Calculated properties

Sc8As4S3 [C2/m], W substituting for Sc (next to 2 As and 3 S), 1 in 16; HSE06; mean density of states in a window of roughly ±0.4 eV centred on E$_F$ 0.322 states/eV per atom
keatite (silicon dioxide) [P4$_3$2$_1$2, no. 96], Pd-for-Si substitution (site 1 of 2), substitution level 1/12; TM; total spin moment m$_s$ of the cell 2 μB; largest single-site spin moment (m$_{max}$) 0.826 μB
tetragonal LaY$_2$In$_3$ [P4/mmm, no. 123], Ge-for-In substitution (14-fold site), substitution level 1/12; PBEsol; mean density of states in a window of roughly ±0.4 eV centred on E$_F$ 0.686 states/eV per atom
K2PuCl6 [C2/m], S substituting for Cl (2-fold site), 1 in 24; PBEsol; total spin moment m$_s$ of the cell 15 μB; largest single-site spin moment (m$_{max}$) 3.944 μB
orthorhombic SrSnO3 [Pnma], (001) surface, 8.6 Å film; HSE06; surface energy σ 1.27 J/m²
cubic Hf$_4$Ni$_7$PdSn$_4$ [P$\bar{4}$3m, no. 215]; PET-OMat-S (machine-learned potential); speed of sound (shear waves, polycrystal) 2.009 km s⁻¹; elastic-constant Debye temperature T$_D$ 268.7 K
tetragonal AgIn$_3$P$_2$Se$_2$ [P$\bar{4}$m2, no. 115], Te-for-P substitution, substitution level 1/8; LDA; ΔE$_{sub}$ 0.59 eV
NiAs-type PtSn; PBEsol; mean density of states in a window of roughly ±0.4 eV centred on E$_F$ 0.377 states/eV per atom
tetragonal LaTa$_2$Ru$_3$ [P4/mmm, no. 123], (110) surface, film thickness 8.9 Å; r2SCAN; mean density of states in a window of roughly ±0.2 eV centred on E$_F$ 0.935 states/eV per atom
rhombohedral Cs$_3$Rb$_2$CuSb$_2$ [R$\bar{3}$m, no. 166], (11$\bar{2}$0) surface, film thickness 12.5 Å; HSE06; ionization potential 2.43 eV
La2AsSe [I41/amd]; PBEsol; V/N 27.9 Å³/atom
rhombohedral VRuCoSi$_3$ [R3m, no. 160], Pt-for-Ru substitution, substitution level 1/4; HSE06; mean density of states in a window of roughly ±0.4 eV centred on E$_F$ 0.387 states/eV per atom